First-principles data

Tl3CoCl5 (I4/mcm) | HSE06 | largest unsigned sphere-projected magnetic moment among cobalt sites: 2.58 Bohr magnetons
NiPt₂F₁₁ (Ibam) | HSE06 | largest unsigned sphere-projected magnetic moment among nickel sites: 1.80 Bohr magnetons | largest unsigned sphere-projected magnetic moment among platinum sites: 0.21 Bohr magnetons